Simulation summary

At the r2SCAN ΔSCF on r2SCAN+rVV10 geometries level, a surface Hf atom (bonded to 6 O; 2.3 Å below the adsorbate-free surface's top heavy atom) beside intact adsorbed hexafluoroacetylacetone (enol) on hydroxylated m-HfO2(-111) with 2.3 terminal OH, 2.3 bridging OH and 2.3 H2O per nm² (coverage 0.76 per nm²) (remark: its lab check passed, but had no case like this; at best metastable, as a reacted form is lower; a bond of the surface opens; less sure for a transition metal in a compound) shows a hafnium 4f7/2 core-electron binding energy shift (ΔCEBE) from the same level in the substrate of 0.07 eV, a Hf 4f7/2 BE shift from the substrate line (initial-state part only) of 0.00 eV and a relaxation contribution to the Hf 4f7/2 chemical shift with respect to the substrate peak of 0.07 eV.